{"compound": "SiI3 adsorbed on Si-terminated C54-TiSi2(111)", "method": "rev-vdW-DF2", "net Bader charge of the adsorbate [e]": -0.48, "work function shift on adsorption at 1 adsorbate per 1.36 nm² [eV]": 0.46, "harmonic ν_max of the adsorbate [cm^-1]": 314}
{"compound": "aqueous reaction Si(CH3)2(OH)-CH3 + H2O (Si–C cleavage, low-k organosilicate cluster model)", "system": "3 further explicit waters, in pure water, dissociative path", "method": "ωB97M-V/SMD//B3LYP-D4", "remark": "this method missed its lab check", "Gibbs energy change ΔG for forming the prereaction complex from the separated reactants at 25 °C [kJ/mol]": 16.5, "Gibbs energy of the first transition state relative to the separated reactants (Si-C breaks and 3 H transfers, 25 °C) [kJ/mol]": 205.7, "ΔG(intermediate) vs. separated reactants (bond broken, site left vacant, 25 °C) [kJ/mol]": 113.7, "G(product complex) − G(separated reactants) at 25 °C [kJ/mol]": -84.4}
{"compound": "gaseous (tert-butylimido)tris(diethylamido)tantalum (Ta(NtBu)(NEt2)3)", "system": "C atom (bonded to 2 H, N and C; one of 6 alike), isolated molecule", "method": "r²SCAN on r²SCAN+rVV10 geometries", "Bader charge on C in the ground state [e]": 0.40, "net Bader charge of the core-ionized carbon atom, core-hole charge included [e]": -0.72, "peak-to-peak variation of the initial-state carbon 1s shift among like atoms [eV]": 0.40}
{"compound": "polar orthorhombic (Pca21) HfO2 with Sr on 6.25% of the cation sites and compensating vacancies on 3.12% of the O sites", "system": "(111) film at +2% biaxial strain, one quasi-random Hf30Sr2O62 cell, single domain, axis 1 the long one and 3 along the polarization as counted from fluorite", "method": "DFT-r2SCAN", "remark": "not checked against measurements; the polar phase is strongly distorted", "33 component of the piezoelectric stress tensor e [C m⁻²]": -1.53, "31 component of the piezoelectric stress tensor e [C m⁻²]": -2.36, "32 component of the piezoelectric stress tensor e [C m⁻²]": -2.22, "15 component of the piezoelectric stress tensor e [C m⁻²]": -0.34, "24 component of the piezoelectric stress tensor e [C m⁻²]": 0.33}
{"compound": "W(110), with half a layer of O in threefold hollows (2×1)", "system": "reaction H2 → H* + H* (with one H going to the surface's O), 1.13 nm² cell", "method": "r²SCAN+rVV10", "remark": "not checked against measurements", "reaction energy with the products still adsorbed, referenced to the separated reactants [eV]": -0.19}
{"compound": "additional H atom in a-Ni50Zr50", "system": "mean over cells, no tunneling", "method": "RPBE + harmonic transition-state theory on rescaled r²SCAN geometries and vibrations", "remark": "the same calculation in r2SCAN missed its lab check on diffusion barriers; the glass itself settled at a site, which makes this unsure; for H in metallic glasses such barriers are mostly above the measured ones; a learned potential made the glass; may be off by several orders of magnitude", "lg(D/(m²·s⁻¹)) at 25 °C": -17.5, "lg(D/(m²·s⁻¹)) at 100 °C": -15.3, "lg(D/(m²·s⁻¹)) at 400 °C": -11.3}
{"compound": "CuAl2", "space_group": "No. 140", "system": "freestanding 1.13 nm (110) film, 11 atomic layers, both faces Al-terminated and cut 0.77 Å above the next Cu layer, 300 K, current along [001]", "method": "RPBE on rescaled r²SCAN geometries", "remark": "not checked against measurements", "ballistic conductance per unit width for a Fermi level shift of -0.2 eV [G₀/nm]": 15.5, "ballistic conductance per unit width for a Fermi level shift of -0.1 eV [G₀/nm]": 14.4, "ballistic conductance per unit width for a Fermi level shift of +0.1 eV [G₀/nm]": 14.3, "ballistic conductance per unit width for a Fermi level shift of +0.2 eV [G₀/nm]": 15.5}
{"compound": "gas-phase reaction InH2(vinyl) → InH3 + C2H2", "method": "PBE0-D3(BJ)", "modulus of the imaginary harmonic frequency of the transition structure [cm^-1]": 883, "C-H distance of the breaking bond at the TS [Å]": 1.803, "In-C distance of the breaking bond at the TS [Å]": 2.380, "transition-state In-H bond length (bond being formed) [Å]": 1.830}
{"compound": "CCHCHCHCHC(ads) on Mo5Si3(110) with Si termination", "method": "optB88-vdW//rev-vdW-DF2", "remark": "the same calculation in rev-vdW-DF2 missed its lab check", "formation energy referenced to gas-phase CH4 and H2 [eV]": 6.63}
{"compound": "Ta2Si", "space_group": "No. 140", "system": "tantalum-on-silicon antisite (Ta_Si)", "method": "RPBE + dilute-defect thermodynamics", "remark": "not checked against measurements", "apparent defect formation energy at 300 °C, stoichiometric composition [eV]": 3.32, "effective defect formation energy E_f,eff from the local Arrhenius slope of concentration at 300 °C, off-stoichiometric with 0.2 at.% excess Si [eV]": 5.73, "effective defect formation energy E_f,eff from the local Arrhenius slope of concentration at 300 °C, off-stoichiometric with 0.2 at.% excess Ta [eV]": -0.02}
{"compound": "gas-phase protolysis Pt(MeCp)(CH3)3 + HCl → Pt(CH3)3Cl + MeCpH", "system": "MeCpH: 1-methylcyclopentadiene", "method": "PW6B95-D3(BJ)//ωB97X-D3(BJ)", "remark": "the same calculation in ωB97M-V missed its lab check on transition metals' reaction enthalpies", "enthalpy change of the reaction at 298 K [kJ/mol]": 46.3}
{"compound": "tetragonal (P42/nmc) ZrO2 with Ge on 6.25% of the cation sites", "system": "clamped to the polar phase's (001) plane at -3% biaxial strain, in its own lowest orientation, one quasi-random Zr30Ge2O64 cell", "method": "DFT-r2SCAN", "remark": "the same calculation in r2SCAN+rVV10 missed its lab check", "ΔE relative to the polar Pca2_1 film [meV per formula unit]": -45.1}
{"compound": "gas-phase dissociation Ti(OiPr)4⁺ → Ti(OiPr)3⁺ + OiPr", "method": "ωB97M-V//ωB97X-D3(BJ)", "remark": "not checked against measurements", "dissociation energy at 0 K [eV]": 1.98}
{"compound": "trisilylamine adsorbed on amorphous SiO2 with 4.1 OH per nm²", "system": "coverage 0.69 per nm², intact", "method": "r²SCAN+rVV10", "remark": "this method missed its lab check; one small patch, and a learned potential made the glass; the surface is metastable, as it has a lower form", "energy of adsorption, negative when adsorption is favorable [eV]": -0.69}
{"compound": "interstitial H in amorphous In-Zn oxide (In:Zn = 1:2)", "system": "156-atom sample no. 5, Fermi level at the conduction band minimum, against ½H2", "method": "DFT-r2SCAN", "remark": "a learned potential made the glass; not checked against measurements", "E_form (q = +1, most stable site) [eV]": -1.45, "formation energy E_f at the most favorable site for charge -1, with the -1 state restricted to the hydride [eV]": 1.21}
{"compound": "Tl-substituted SiGe (F-43m, 3.12% Tl occupancy on the Ge site, 7.3×10²⁰ cm⁻³)", "system": "ordered alloy, periodic array of neutral dopants, at the undoped r2SCAN lattice, no spin-orbit coupling", "method": "DFT-r2SCAN", "remark": "the same calculation in HSE06 missed its lab check", "theoretical band gap change of the undoped host at the same hole concentration in a jellium background [eV]": 0.016, "m*_opt (undoped host + jellium, same hole concentration) [mₑ]": 0.318, "unscreened free-carrier plasma energy of the dopant-free host under p-type jellium doping to the same carrier concentration [eV]": 1.78}
{"compound": "the reaction AlH2I* → AlHI* + H* on Cu(111)", "method": "rev-vdW-DF2", "remark": "this method puts whole depositions too far uphill; an adsorbate has partly split", "reaction energy E_rxn, non-interacting separate adsorbates [eV]": -0.08}
{"compound": "the reaction HCOOH* + O* → HCOO* + OH* on Mo(110)", "method": "harmonic transition-state theory on r²SCAN+rVV10//rev-vdW-DF2", "remark": "the same calculation in rev-vdW-DF2 missed its lab check on barriers", "log₁₀(k_1/s⁻¹), forward step, per site with θ = 1 for each adsorbed reactant, T = 200 °C": 11.4, "log₁₀(k_1/s⁻¹), forward step, per site with θ = 1 for each adsorbed reactant, T = 300 °C": 11.6, "log₁₀(k_1/s⁻¹), forward step, per site with θ = 1 for each adsorbed reactant, T = 400 °C": 11.8, "log10 of the site-normalized backward rate constant in s⁻¹ at unit coverages, 300 °C": 10.9}
{"compound": "SiHCl3 on unpassivated, bare Ru(0001)", "system": "coverage 0.99 per nm², intact", "method": "r²SCAN+rVV10", "remark": "at best metastable, as a reacted form is lower in r2SCAN+rVV10", "shortest bond from adsorbate Cl to surface Ru [Å]": 2.68, "largest adsorption-induced change in Si-Cl bond length [Å]": 0.013, "largest adsorption-induced change in Si-H bond length [Å]": 0.002}
{"compound": "gaseous ReH4", "system": "name: rhenium tetrahydride", "method": "r²SCAN-D4//ωB97X-D3(BJ)", "electronic energy of the quartet relative to the doublet [eV]": 0.12}
{"compound": "Cu3Al", "space_group": "No. 59", "system": "copper self-interstitial (Cu_i), in an open site, not as a dumbbell, lowest such form found, with the a axis shorter than b", "method": "RPBE + dilute-defect thermodynamics with r²SCAN vibrations", "remark": "not checked against measurements", "log10 c_eq (per lattice site) at 400 °C, stoichiometric composition": -17.1, "base-10 logarithm of the equilibrium number of defects per lattice site at 400 °C in off-stoichiometric material with 0.2 at.% excess aluminum": -17.2, "base-10 logarithm of the equilibrium number of defects per lattice site at 400 °C in off-stoichiometric material with 0.2 at.% excess copper": -17.1}
{"compound": "loss of one Cl atom from adsorbed SiH2Cl to the Co/Si-terminated CoSi2(110) surface, leaving SiH2* and Cl*", "method": "rev-vdW-DF2", "remark": "not checked against measurements", "reaction energy E_rxn, non-interacting separate adsorbates [eV]": 0.01}
{"compound": "180° polarization domain wall on (11-20) in wurtzite-structure MgSe", "system": "the armchair inversion boundary, at -3% biaxial strain across the polar axis", "method": "DFT-r2SCAN", "remark": "not checked against measurements", "E_DW [mJ/m²]": 114.5, "E_a for one-step motion of the whole domain wall, per unit area [mJ/m²]": 128.0, "ΔP between the adjacent domains [μC cm⁻²]": 111.4}
{"compound": "alpha-NaHg", "system": "r2SCAN structure, axes c < a < b", "method": "PBEsol + Boltzmann transport with a constant relaxation time", "remark": "the same calculation in r2SCAN missed its lab check on Hall coefficients for a constant mean free path; so anisotropic that a polycrystal's value can lie far from the mean", "ordinary Hall effect (OHE) coefficient in a weak a-axis magnetic field at 295 K (negative for electrons) [×10⁻¹⁰ m³/C]": -2.29, "initial slope dρ_H/dB of the ordinary Hall resistivity for B ∥ b at 295 K (negative if electron-like) [×10⁻¹⁰ m³/C]": -2.58, "low-field ordinary Hall coefficient R_H at 295 K for B ∥ c [×10⁻¹⁰ m³/C]": -2.13, "ordinary R_H at 295 K (low-field limit, directional average, negative if electron-like) [×10⁻¹⁰ m³/C]": -2.33}